formula; symmetry; case; functional; remark; substitution energy [eV]
1T-TiTe2; No. 164; Ti-site Au, 1 in 9; SevenNet-l3i5 (machine-learned potential); doubtful: it includes the strain energy of another functional's geometry; 2.30